Relaxed structures from a DFT study of Ar at the coincidence interface of Mo(110) with bcc Ta(110)

They can include metastable forms and reference structures, such as a clean host or a free molecule. Learned potentials proposed many of the starting structures, and made any amorphous part.

A periodic cell (ArMo54Ta32), relaxed in r2SCAN with the first 17 atoms held:
87
Lattice="8.1857 0 0 -2.7286 7.7175 0 -0.6268 1.2572 22.9193" pbc="T T T"
Ta 3.364 1.287 19.558
Ta 6.138 2.074 19.581
Ta 0.764 3.126 19.567
Ta 3.575 4.18 19.581
Ta -1.836 4.964 19.558
Ta 0.819 6.128 19.581
Ta 3.491 6.987 19.611
Ta -2.021 7.843 19.581
Mo 5.173 5.881 21.932
Mo 1.683 8.348 21.932
Mo 3.439 3.192 22.01
Mo 6.141 3.328 22.01
Mo -0.281 5.822 22.01
Mo 2.494 5.797 21.977
Mo -1.053 8.415 22.01
Mo 4.36 8.436 21.977
Mo 0.693 3.268 22.154
Mo 0.428 0.732 1.308
Mo 3.193 0.706 1.292
Mo 5.9 0.732 1.304
Mo -0.522 3.335 1.292
Mo 2.247 3.304 1.303
Mo 4.963 3.312 1.311
Mo -1.401 5.887 1.308
Mo 1.346 5.867 1.306
Mo 4.068 5.878 1.278
Mo 1.343 2.029 3.505
Mo 4.073 2.03 3.507
Mo 6.8 2.026 3.513
Mo 0.437 4.603 3.51
Mo 3.162 4.601 3.517
Mo 5.886 4.605 3.511
Mo -0.475 7.173 3.509
Mo 2.259 7.17 3.508
Mo 4.982 7.174 3.519
Mo 0.444 0.75 5.739
Mo 3.171 0.751 5.734
Mo 5.894 0.756 5.742
Mo -0.464 3.326 5.735
Mo 2.266 3.324 5.744
Mo 4.991 3.327 5.741
Mo -1.378 5.896 5.742
Mo 1.349 5.901 5.738
Mo 4.078 5.902 5.735
Mo 6.825 2.038 7.949
Mo 0.449 4.621 7.949
Mo 4.997 7.195 7.949
Mo 1.361 2.046 7.971
Mo 4.091 2.053 7.974
Mo 3.165 4.626 7.952
Mo 5.907 4.625 7.955
Mo -0.461 7.192 7.952
Mo 2.265 7.195 7.971
Mo -0.438 3.333 10.139
Mo 4.996 3.335 10.121
Mo 4.075 5.926 10.143
Mo 0.473 0.746 10.167
Mo 3.194 0.787 10.182
Mo 5.923 0.778 10.168
Mo 2.276 3.356 10.169
Mo -1.365 5.914 10.162
Mo 1.334 5.924 10.17
Ta 0.327 4.623 12.435
Ta 5.038 7.08 12.428
Ta 6.982 1.97 12.462
Ta 1.462 2.062 12.505
Ta 4.169 2.165 12.465
Ta 3.046 4.755 12.477
Ta -0.43 7.237 12.531
Ta 2.244 7.298 12.503
Ar 5.704 4.312 12.852
Ta 3.396 1.088 14.945
Ta 0.831 5.976 14.943
Ta -2.039 7.979 14.945
Ta 0.612 3.11 15.017
Ta 3.536 6.819 15.004
Ta 6.071 1.977 15.108
Ta 3.408 3.912 15.117
Ta -1.848 5.189 15.093
Ta 7.562 1.148 17.294
Ta 2.074 2.143 17.291
Ta 4.85 3.103 17.305
Ta -0.606 4.064 17.295
Ta 2.114 5.045 17.302
Ta 4.871 5.985 17.298
Ta -0.611 6.961 17.272
Ta 2.107 7.911 17.277

A periodic cell (ArMo54Ta32), relaxed in r2SCAN with the first 17 atoms held:
87
Lattice="8.1857 0 0 -2.7286 7.7175 0 -0.6268 1.2572 22.9193" pbc="T T T"
Ta 3.364 1.287 19.558
Ta 6.138 2.074 19.581
Ta 0.764 3.126 19.567
Ta 3.575 4.18 19.581
Ta -1.836 4.964 19.558
Ta 0.819 6.128 19.581
Ta 3.491 6.987 19.611
Ta -2.021 7.843 19.581
Mo 5.173 5.881 21.932
Mo 1.683 8.348 21.932
Mo 3.439 3.192 22.01
Mo 6.141 3.328 22.01
Mo -0.281 5.822 22.01
Mo 2.494 5.797 21.977
Mo -1.053 8.415 22.01
Mo 4.36 8.436 21.977
Mo 0.693 3.268 22.154
Mo 0.41 0.715 1.307
Mo 3.178 0.684 1.289
Mo 5.882 0.711 1.305
Mo -0.543 3.317 1.291
Mo 2.228 3.285 1.304
Mo 4.947 3.292 1.315
Mo 1.327 5.847 1.308
Mo -1.42 5.87 1.309
Mo 4.049 5.859 1.285
Mo 1.313 1.997 3.505
Mo 4.039 2.003 3.513
Mo 6.773 1.992 3.517
Mo 0.41 4.57 3.516
Mo 3.134 4.574 3.522
Mo 5.856 4.571 3.515
Mo -0.512 7.142 3.511
Mo 2.225 7.141 3.514
Mo 4.95 7.14 3.523
Mo 5.847 0.713 5.732
Mo 4.949 3.275 5.734
Mo -1.417 5.85 5.736
Mo 1.302 5.856 5.732
Mo 4.035 5.852 5.747
Mo 0.392 0.704 5.754
Mo 3.124 0.707 5.753
Mo -0.512 3.282 5.75
Mo 2.219 3.286 5.757
Mo 3.1 4.541 7.94
Mo -0.522 7.14 7.946
Mo 2.2 7.14 7.948
Mo 4.955 7.159 7.937
Mo 1.302 1.992 7.96
Mo 4.021 1.996 7.954
Mo 6.763 1.981 7.959
Mo 0.392 4.564 7.959
Mo 5.856 4.561 7.962
Mo 0.429 0.71 10.166
Mo 3.115 0.696 10.186
Mo 5.81 0.751 10.17
Mo 2.163 3.24 10.17
Mo 4.978 3.218 10.192
Mo -0.519 3.26 10.181
Mo -1.38 5.835 10.178
Mo 1.184 5.856 10.18
Ar 3.938 5.883 10.478
Ta 6.865 1.845 12.482
Ta 1.367 1.964 12.549
Ta 4.051 2.138 12.476
Mo 5.816 4.38 12.5
Ta 0.243 4.516 12.541
Ta 2.926 4.65 12.537
Ta 4.991 6.964 12.54
Ta -0.567 7.099 12.606
Ta 2.09 7.277 12.602
Ta 3.423 1.096 14.987
Ta 6.102 2.222 15.038
Ta 0.78 3.165 15.049
Ta 3.629 3.997 15.046
Ta -1.849 5.19 14.951
Ta 0.907 5.982 14.984
Ta 3.555 6.97 15.02
Ta -2.047 8.053 15.001
Ta 7.556 1.207 17.299
Ta 2.107 2.16 17.297
Ta 4.874 3.122 17.271
Ta -0.564 4.097 17.276
Ta 2.176 5.057 17.303
Ta 4.895 6.033 17.273
Ta -0.584 6.984 17.29
Ta 2.125 7.934 17.284

A periodic cell (ArMo54Ta32), relaxed in r2SCAN with the first 17 atoms held:
87
Lattice="8.1857 0 0 -2.7286 7.7175 0 -0.6268 1.2572 22.9193" pbc="T T T"
Ta 3.364 1.287 19.558
Ta 6.138 2.074 19.581
Ta 0.764 3.126 19.567
Ta 3.575 4.18 19.581
Ta -1.836 4.964 19.558
Ta 0.819 6.128 19.581
Ta 3.491 6.987 19.611
Ta -2.021 7.843 19.581
Mo 5.173 5.881 21.932
Mo 1.683 8.348 21.932
Mo 3.439 3.192 22.01
Mo 6.141 3.328 22.01
Mo -0.281 5.822 22.01
Mo 2.494 5.797 21.977
Mo -1.053 8.415 22.01
Mo 4.36 8.436 21.977
Mo 0.693 3.268 22.154
Mo 0.416 0.709 1.307
Mo 3.18 0.682 1.287
Mo 5.888 0.707 1.303
Mo -0.533 3.311 1.299
Mo 2.236 3.28 1.305
Mo 4.952 3.287 1.315
Mo 1.333 5.842 1.307
Mo -1.413 5.865 1.309
Mo 4.057 5.854 1.279
Mo 1.329 1.986 3.511
Mo 4.059 1.988 3.512
Mo 6.785 1.99 3.516
Mo 0.415 4.56 3.515
Mo 3.139 4.563 3.521
Mo 5.864 4.565 3.515
Mo -0.493 7.129 3.51
Mo 2.238 7.131 3.507
Mo 4.959 7.136 3.523
Mo 0.417 0.69 5.731
Mo -0.498 3.268 5.747
Mo 2.24 3.264 5.732
Mo 4.955 3.271 5.733
Mo -1.408 5.844 5.734
Mo 4.051 5.842 5.749
Mo 3.145 0.691 5.752
Mo 5.875 0.7 5.756
Mo 1.321 5.836 5.752
Mo 6.764 1.95 7.937
Mo 1.33 1.967 7.946
Mo 0.429 4.571 7.933
Mo -0.49 7.116 7.943
Mo 4.059 1.969 7.954
Mo 3.131 4.546 7.96
Mo 5.862 4.555 7.96
Mo 2.233 7.12 7.96
Mo 4.96 7.122 7.957
Mo 0.458 0.582 10.176
Mo 5.852 0.635 10.168
Mo 3.135 0.682 10.185
Mo 2.288 3.24 10.169
Mo 4.891 3.28 10.193
Mo 4.033 5.825 10.181
Mo -1.437 5.873 10.177
Mo 1.314 5.87 10.166
Ar -0.431 3.197 10.475
Ta 6.924 1.82 12.525
Ta 4.18 2.044 12.477
Mo 5.698 4.455 12.503
Ta 2.963 4.6 12.488
Ta 4.969 6.965 12.527
Ta 2.186 7.176 12.541
Ta 1.493 1.906 12.605
Ta 0.229 4.533 12.554
Ta -0.511 7.058 12.605
Ta 3.4 1.114 14.988
Ta 6.077 2.246 15.038
Ta 0.741 3.18 15.035
Ta 3.612 4.026 15.041
Ta -1.851 5.203 14.951
Ta 0.909 5.997 15.003
Ta 3.532 7.011 15.033
Ta -2.059 8.055 14.981
Ta 7.55 1.213 17.294
Ta 2.096 2.173 17.299
Ta 4.86 3.136 17.27
Ta -0.568 4.106 17.273
Ta 2.172 5.065 17.307
Ta 4.888 6.041 17.275
Ta -0.595 6.995 17.289
Ta 2.112 7.949 17.285

A periodic cell (ArMo54Ta32), relaxed in r2SCAN with the first 17 atoms held:
87
Lattice="8.1857 0 0 -2.7286 7.7175 0 -0.6268 1.2572 22.9193" pbc="T T T"
Ta 3.364 1.287 19.558
Ta 6.138 2.074 19.581
Ta 0.764 3.126 19.567
Ta 3.575 4.18 19.581
Ta -1.836 4.964 19.558
Ta 0.819 6.128 19.581
Ta 3.491 6.987 19.611
Ta -2.021 7.843 19.581
Mo 5.173 5.881 21.932
Mo 1.683 8.348 21.932
Mo 3.439 3.192 22.01
Mo 6.141 3.328 22.01
Mo -0.281 5.822 22.01
Mo 2.494 5.797 21.977
Mo -1.053 8.415 22.01
Mo 4.36 8.436 21.977
Mo 0.693 3.268 22.154
Mo 0.415 0.723 1.307
Mo 3.181 0.695 1.297
Mo 5.885 0.723 1.3
Mo -0.534 3.325 1.299
Mo 2.236 3.295 1.306
Mo 4.952 3.303 1.314
Mo -1.411 5.877 1.304
Mo 1.334 5.857 1.307
Mo 4.056 5.869 1.283
Mo 1.328 2.015 3.514
Mo 4.057 2.014 3.511
Mo 6.786 2.01 3.516
Mo 0.415 4.59 3.512
Mo 3.141 4.583 3.523
Mo 5.862 4.591 3.517
Mo -0.499 7.16 3.511
Mo 2.242 7.153 3.517
Mo 4.963 7.159 3.513
Mo 3.148 0.726 5.736
Mo 5.87 0.729 5.75
Mo -0.504 3.309 5.732
Mo 2.232 3.305 5.748
Mo 4.968 3.298 5.732
Mo 1.32 5.881 5.731
Mo 0.415 0.735 5.752
Mo -1.405 5.878 5.752
Mo 4.048 5.873 5.753
Mo 1.306 2.001 7.938
Mo 3.155 4.612 7.943
Mo -0.501 7.174 7.943
Mo 4.051 2.014 7.951
Mo 6.789 2.017 7.956
Mo 0.409 4.599 7.958
Mo 5.86 4.601 7.956
Mo 2.235 7.16 7.953
Mo 4.962 7.166 7.96
Mo 0.403 0.682 10.162
Mo 3.165 0.678 10.17
Mo 5.872 0.736 10.184
Mo -0.558 3.321 10.169
Mo 5.046 3.306 10.18
Mo -1.408 5.879 10.182
Mo 4.05 5.922 10.16
Mo 1.267 5.963 10.181
Ar 2.208 3.319 10.542
Mo 5.712 4.52 12.45
Ta 6.927 1.983 12.471
Ta 4.166 2.094 12.519
Ta 3.014 4.744 12.55
Ta 4.979 7.065 12.502
Ta 1.415 1.982 12.596
Ta 0.186 4.618 12.575
Ta -0.516 7.181 12.602
Ta 2.196 7.262 12.567
Ta -1.847 5.174 14.941
Ta 3.404 1.09 14.986
Ta 6.078 2.161 15.026
Ta 0.733 3.151 15.046
Ta 0.908 5.982 14.983
Ta 3.564 6.895 15.03
Ta -2.055 8.04 15.001
Ta 3.596 3.961 15.056
Ta 7.545 1.189 17.3
Ta 2.091 2.153 17.302
Ta 4.869 3.106 17.275
Ta -0.575 4.085 17.276
Ta 2.169 5.046 17.302
Ta 4.896 6.011 17.276
Ta -0.595 6.975 17.287
Ta 2.114 7.923 17.288

A periodic cell (ArMo54Ta32), relaxed in r2SCAN with the first 17 atoms held:
87
Lattice="8.1857 0 0 -2.7286 7.7175 0 -0.6268 1.2572 22.9193" pbc="T T T"
Ta 3.364 1.287 19.558
Ta 6.138 2.074 19.581
Ta 0.764 3.126 19.567
Ta 3.575 4.18 19.581
Ta -1.836 4.964 19.558
Ta 0.819 6.128 19.581
Ta 3.491 6.987 19.611
Ta -2.021 7.843 19.581
Mo 5.173 5.881 21.932
Mo 1.683 8.348 21.932
Mo 3.439 3.192 22.01
Mo 6.141 3.328 22.01
Mo -0.281 5.822 22.01
Mo 2.494 5.797 21.977
Mo -1.053 8.415 22.01
Mo 4.36 8.436 21.977
Mo 0.693 3.268 22.154
Mo 0.423 0.719 1.307
Mo 3.188 0.69 1.294
Mo 5.895 0.717 1.306
Mo -0.526 3.321 1.298
Mo 2.244 3.288 1.299
Mo 4.959 3.297 1.313
Mo -1.408 5.874 1.304
Mo 1.341 5.851 1.306
Mo 4.063 5.864 1.284
Mo 1.335 2.005 3.513
Mo 4.065 2.008 3.511
Mo 6.792 1.999 3.517
Mo 0.431 4.579 3.505
Mo 3.153 4.58 3.521
Mo 5.882 4.577 3.517
Mo -0.479 7.145 3.511
Mo 2.253 7.15 3.518
Mo 4.977 7.148 3.519
Mo 0.437 0.714 5.733
Mo 3.158 0.72 5.736
Mo 5.89 0.717 5.748
Mo 4.975 3.295 5.732
Mo 4.077 5.859 5.731
Mo -0.481 3.287 5.755
Mo 2.251 3.29 5.75
Mo -1.383 5.864 5.751
Mo 1.347 5.866 5.751
Mo 6.82 2.023 7.941
Mo -0.463 7.147 7.944
Mo 2.242 7.125 7.938
Mo 1.343 2.004 7.956
Mo 4.069 2.001 7.951
Mo 0.436 4.576 7.958
Mo 3.158 4.583 7.957
Mo 5.904 4.571 7.955
Mo 4.992 7.148 7.959
Mo 0.537 0.694 10.18
Mo 3.108 0.72 10.171
Mo -0.427 3.307 10.162
Mo 2.258 3.292 10.184
Mo 4.956 3.375 10.179
Mo 1.302 5.837 10.165
Mo 4.108 5.812 10.17
Mo -1.378 5.86 10.181
Ar 5.91 0.717 10.537
Mo 5.879 4.404 12.446
Ta 4.113 2.135 12.52
Ta 0.336 4.554 12.514
Ta 3.082 4.699 12.471
Ta 6.996 1.932 12.557
Ta 1.454 1.999 12.573
Ta 5.09 6.945 12.563
Ta -0.443 7.132 12.601
Ta 2.196 7.223 12.586
Ta -1.869 5.193 14.94
Ta 3.407 1.096 14.987
Ta 0.675 3.158 15.046
Ta 3.561 3.982 15.029
Ta 0.899 5.983 15
Ta 3.537 6.963 15.03
Ta -2.051 8.05 14.983
Ta 6.057 2.2 15.058
Ta 7.544 1.203 17.297
Ta 2.087 2.161 17.302
Ta 4.846 3.127 17.277
Ta -0.588 4.098 17.275
Ta 2.161 5.051 17.305
Ta 4.882 6.028 17.273
Ta -0.602 6.985 17.289
Ta 2.109 7.933 17.289

A periodic cell (ArMo54Ta32), relaxed in r2SCAN with the first 17 atoms held:
87
Lattice="8.1857 0 0 -2.7286 7.7175 0 -0.6268 1.2572 22.9193" pbc="T T T"
Ta 3.364 1.287 19.558
Ta 6.138 2.074 19.581
Ta 0.764 3.126 19.567
Ta 3.575 4.18 19.581
Ta -1.836 4.964 19.558
Ta 0.819 6.128 19.581
Ta 3.491 6.987 19.611
Ta -2.021 7.843 19.581
Mo 5.173 5.881 21.932
Mo 1.683 8.348 21.932
Mo 3.439 3.192 22.01
Mo 6.141 3.328 22.01
Mo -0.281 5.822 22.01
Mo 2.494 5.797 21.977
Mo -1.053 8.415 22.01
Mo 4.36 8.436 21.977
Mo 0.693 3.268 22.154
Mo 0.42 0.727 1.304
Mo 3.187 0.697 1.296
Mo 5.894 0.725 1.306
Mo -0.527 3.33 1.298
Mo 2.242 3.296 1.305
Mo 4.959 3.305 1.314
Mo -1.406 5.882 1.309
Mo 1.343 5.858 1.304
Mo 4.063 5.871 1.284
Mo 1.341 2.014 3.514
Mo 4.067 2.023 3.516
Mo 6.794 2.014 3.514
Mo 0.424 4.594 3.515
Mo 3.152 4.591 3.519
Mo 5.876 4.591 3.52
Mo -0.485 7.161 3.504
Mo 2.246 7.162 3.517
Mo 4.976 7.16 3.523
Mo 0.429 0.737 5.749
Mo 5.891 0.732 5.736
Mo -0.475 3.308 5.735
Mo 2.243 3.314 5.737
Mo 4.977 3.309 5.747
Mo 1.34 5.882 5.747
Mo 4.064 5.888 5.733
Mo 3.163 0.74 5.756
Mo -1.392 5.879 5.756
Mo 4.052 2.002 7.935
Mo 5.907 4.627 7.942
Mo 1.354 2.024 7.959
Mo 6.815 2.02 7.952
Mo 0.425 4.602 7.96
Mo 3.148 4.61 7.955
Mo -0.475 7.173 7.951
Mo 2.245 7.181 7.958
Mo 4.986 7.166 7.962
Mo 0.452 0.737 10.191
Mo 3.136 0.704 10.173
Mo 5.934 0.692 10.188
Mo -0.386 3.3 10.181
Mo 2.188 3.338 10.187
Mo -1.362 5.917 10.154
Mo 1.331 5.902 10.193
Mo 4.027 5.966 10.183
Ar 4.955 3.275 10.425
Mo 5.85 4.551 12.373
Ta 4.155 2.145 12.527
Ta 0.278 4.591 12.509
Ta 5.027 7.03 12.499
Ta 7.018 1.943 12.566
Ta 1.511 2.041 12.575
Ta 3.004 4.775 12.568
Ta -0.479 7.164 12.603
Ta 2.21 7.336 12.573
Ta -1.881 5.152 14.882
Ta 3.389 1.073 15.006
Ta 6.043 2.156 15.045
Ta 3.566 3.94 15.049
Ta 0.897 5.977 14.975
Ta 3.555 6.91 15.034
Ta -2.058 8.04 14.976
Ta 0.689 3.155 15.05
Ta 7.541 1.188 17.291
Ta 2.077 2.149 17.31
Ta 4.85 3.102 17.272
Ta -0.587 4.085 17.27
Ta 2.159 5.043 17.297
Ta 4.886 6.011 17.27
Ta -0.602 6.975 17.28
Ta 2.109 7.915 17.297

A periodic cell (ArMo54Ta32), relaxed in r2SCAN with the first 17 atoms held:
87
Lattice="8.1857 0 0 -2.7286 7.7175 0 -0.6268 1.2572 22.9193" pbc="T T T"
Ta 3.364 1.287 19.558
Ta 6.138 2.074 19.581
Ta 0.764 3.126 19.567
Ta 3.575 4.18 19.581
Ta -1.836 4.964 19.558
Ta 0.819 6.128 19.581
Ta 3.491 6.987 19.611
Ta -2.021 7.843 19.581
Mo 5.173 5.881 21.932
Mo 1.683 8.348 21.932
Mo 3.439 3.192 22.01
Mo 6.141 3.328 22.01
Mo -0.281 5.822 22.01
Mo 2.494 5.797 21.977
Mo -1.053 8.415 22.01
Mo 4.36 8.436 21.977
Mo 0.693 3.268 22.154
Mo 0.42 0.722 1.31
Mo 3.187 0.689 1.292
Mo 5.895 0.715 1.308
Mo -0.534 3.323 1.295
Mo 2.236 3.287 1.308
Mo 4.951 3.301 1.316
Mo 1.342 5.848 1.31
Mo -1.415 5.879 1.311
Mo 4.058 5.865 1.274
Mo 1.331 2.005 3.519
Mo 4.065 2.005 3.505
Mo 6.78 2.006 3.508
Mo 0.415 4.585 3.505
Mo 3.144 4.574 3.536
Mo 5.867 4.583 3.524
Mo -0.486 7.144 3.501
Mo 2.245 7.147 3.525
Mo 4.971 7.157 3.539
Mo 0.403 0.699 5.72
Mo 3.178 0.698 5.723
Mo 5.888 0.716 5.745
Mo -0.521 3.316 5.716
Mo 2.253 3.314 5.715
Mo 4.953 3.293 5.743
Mo -1.406 5.876 5.745
Mo 1.338 5.856 5.744
Mo 4.058 5.864 5.745
Mo 4.119 1.994 7.979
Mo 6.714 2.012 7.982
Mo 0.39 4.648 7.978
Mo 3.181 4.619 7.982
Mo 5.879 4.579 7.988
Mo -0.459 7.092 7.969
Mo 4.94 7.106 7.979
Mo 2.239 7.153 7.982
Ar 1.317 2.007 8.063
Mo 0.442 0.686 10.214
Mo 3.189 0.691 10.234
Mo 5.9 0.711 10.211
Mo -0.506 3.305 10.23
Mo 2.248 3.3 10.221
Mo 4.962 3.299 10.223
Mo -1.405 5.871 10.204
Mo 1.315 5.861 10.209
Mo 4.046 5.87 10.209
Mo 5.808 4.473 12.443
Ta 6.909 1.941 12.509
Ta 1.427 1.996 12.545
Ta 4.129 2.096 12.497
Ta 0.299 4.562 12.529
Ta 3.055 4.662 12.504
Ta 4.998 7.026 12.509
Ta 2.208 7.234 12.548
Ta -0.495 7.133 12.596
Ta -1.852 5.188 14.941
Ta 3.4 1.091 14.984
Ta 6.065 2.18 15.047
Ta 0.71 3.16 15.041
Ta 0.913 5.983 14.981
Ta 3.557 6.937 15.033
Ta -2.056 8.052 14.974
Ta 3.586 3.973 15.052
Ta 7.549 1.194 17.294
Ta 2.092 2.159 17.299
Ta 4.859 3.116 17.274
Ta -0.579 4.093 17.273
Ta 2.163 5.054 17.302
Ta 4.891 6.021 17.273
Ta -0.596 6.98 17.282
Ta 2.111 7.929 17.287

A slab (ArMo54Ta32), relaxed in r2SCAN with the first 17 atoms held:
87
Lattice="8.1857 0 0 -2.7286 7.7175 0 0 0 35.09" pbc="T T F"
Ta 0.708 0.125 13.314
Ta 3.364 1.287 13.292
Ta 6.138 2.074 13.314
Ta 0.764 3.126 13.301
Ta 3.575 4.18 13.314
Ta 6.35 4.964 13.292
Ta 0.819 6.128 13.314
Ta 3.491 6.987 13.344
Mo 4.412 0.63 15.666
Mo 1.676 0.697 15.743
Mo 7.089 0.718 15.71
Mo 3.439 3.192 15.743
Mo 6.141 3.328 15.743
Mo -0.281 5.822 15.743
Mo 2.494 5.797 15.71
Mo 5.173 5.881 15.666
Mo 0.693 3.268 15.888
Ta 4.87 0.216 6.508
Ta 7.595 1.196 6.508
Ta 2.14 2.146 6.512
Ta 4.862 3.118 6.508
Ta -0.602 4.088 6.508
Ta 2.13 5.037 6.511
Ta 4.852 6.017 6.506
Ta -0.597 6.977 6.507
Ta 0.761 0.217 8.708
Ta 3.49 1.193 8.711
Ta 6.221 2.144 8.707
Ta 0.769 3.118 8.717
Ta 3.501 4.091 8.711
Ta 6.233 5.042 8.707
Ta 0.776 6.019 8.709
Ta 3.498 6.976 8.706
Ta 4.849 0.234 11.011
Ta 7.581 1.182 11.013
Ta 2.122 2.161 11.03
Ta 4.867 3.119 11.015
Ta -0.585 4.075 11.019
Ta 2.135 5.06 11.021
Ta 4.872 6.006 11.006
Ta -0.598 6.973 11.014
Mo 3.429 7.12 17.941
Mo 2.557 1.948 17.95
Mo -0.21 1.975 17.964
Mo 5.262 1.973 17.96
Mo 1.61 4.548 17.96
Mo -1.161 4.577 17.954
Mo 4.326 4.554 17.968
Mo -2.039 7.132 17.963
Mo 0.708 7.108 17.964
Mo 1.608 0.687 20.173
Mo 4.342 0.686 20.177
Mo 7.066 0.691 20.183
Mo 0.7 3.262 20.172
Mo 3.429 3.264 20.173
Mo 6.156 3.26 20.175
Mo -0.208 5.836 20.174
Mo 2.519 5.835 20.183
Mo 5.242 5.837 20.178
Mo -0.212 1.973 22.412
Mo 2.519 1.974 22.409
Mo 5.245 1.976 22.41
Mo -1.12 4.548 22.41
Mo 1.61 4.55 22.412
Mo 4.339 4.548 22.41
Mo -2.028 7.118 22.41
Mo 0.698 7.122 22.41
Mo 3.428 7.12 22.41
Mo 1.61 0.689 24.651
Mo 4.339 0.688 24.652
Mo 7.068 0.691 24.652
Mo 0.7 3.261 24.652
Mo 3.428 3.261 24.651
Mo 6.156 3.262 24.65
Mo -0.211 5.834 24.651
Mo 2.518 5.832 24.651
Mo 5.246 5.834 24.653
Mo -0.21 1.975 26.768
Mo 2.522 1.972 26.772
Mo 5.247 1.974 26.771
Mo 1.608 4.546 26.767
Mo 4.338 4.547 26.777
Mo -1.122 4.55 26.771
Mo -2.029 7.12 26.774
Mo 0.699 7.119 26.772
Mo 3.428 7.121 26.772
Ar 4.396 4.401 30.678

A slab (ArMo54Ta32), relaxed in r2SCAN with the first 17 atoms held:
87
Lattice="8.1857 0 0 -2.7286 7.7175 0 0 0 35.09" pbc="T T F"
Ta 0.708 0.125 13.314
Ta 3.364 1.287 13.292
Ta 6.138 2.074 13.314
Ta 0.764 3.126 13.301
Ta 3.575 4.18 13.314
Ta 6.35 4.964 13.292
Ta 0.819 6.128 13.314
Ta 3.491 6.987 13.344
Mo 4.412 0.63 15.666
Mo 1.676 0.697 15.743
Mo 7.089 0.718 15.71
Mo 3.439 3.192 15.743
Mo 6.141 3.328 15.743
Mo -0.281 5.822 15.743
Mo 2.494 5.797 15.71
Mo 5.173 5.881 15.666
Mo 0.693 3.268 15.888
Ta 4.87 0.216 6.508
Ta 7.595 1.196 6.508
Ta 2.14 2.146 6.512
Ta 4.862 3.118 6.508
Ta -0.602 4.088 6.508
Ta 2.13 5.037 6.511
Ta 4.852 6.017 6.506
Ta -0.597 6.977 6.507
Ta 0.761 0.217 8.708
Ta 3.49 1.193 8.711
Ta 6.221 2.144 8.707
Ta 0.769 3.117 8.717
Ta 3.501 4.091 8.711
Ta 6.233 5.042 8.707
Ta 0.776 6.019 8.709
Ta 3.498 6.976 8.706
Ta 4.849 0.234 11.011
Ta 7.581 1.182 11.013
Ta 2.122 2.161 11.03
Ta 4.867 3.119 11.015
Ta -0.585 4.075 11.019
Ta 2.135 5.06 11.021
Ta 4.872 6.005 11.006
Ta -0.598 6.973 11.014
Mo 3.429 7.12 17.941
Mo 2.557 1.948 17.95
Mo -0.21 1.975 17.964
Mo 5.262 1.973 17.96
Mo 1.61 4.548 17.96
Mo -1.161 4.577 17.954
Mo 4.326 4.554 17.968
Mo -2.039 7.132 17.963
Mo 0.708 7.108 17.964
Mo 1.608 0.687 20.173
Mo 4.342 0.686 20.177
Mo 7.066 0.691 20.183
Mo 0.7 3.262 20.172
Mo 3.429 3.264 20.173
Mo 6.156 3.26 20.175
Mo -0.208 5.836 20.174
Mo 2.518 5.835 20.183
Mo 5.242 5.837 20.178
Mo -0.212 1.973 22.412
Mo 2.519 1.974 22.409
Mo 5.245 1.976 22.41
Mo -1.12 4.548 22.41
Mo 1.61 4.55 22.412
Mo 4.339 4.548 22.41
Mo -2.029 7.118 22.41
Mo 0.698 7.122 22.41
Mo 3.428 7.12 22.41
Mo 1.61 0.689 24.651
Mo 4.338 0.688 24.652
Mo 7.067 0.691 24.652
Mo 0.699 3.261 24.652
Mo 3.428 3.26 24.651
Mo 6.156 3.262 24.65
Mo -0.212 5.834 24.651
Mo 2.517 5.832 24.651
Mo 5.246 5.835 24.653
Mo -0.21 1.976 26.767
Mo 2.522 1.973 26.772
Mo 5.246 1.975 26.773
Mo -1.124 4.548 26.77
Mo 1.608 4.547 26.768
Mo 4.337 4.546 26.773
Mo -2.03 7.119 26.777
Mo 0.699 7.12 26.771
Mo 3.426 7.12 26.771
Ar -2.111 7.048 30.659
